zirconium diboride (ZrB₂) [P6/mmm], Ta interstitial migration | PBEsol on r2SCAN geometries (remark: not checked against measurements) | migration barrier (within the (001) plane) 1.62 eV | upper bound on the migration barrier (in all three dimensions) 1.94 eV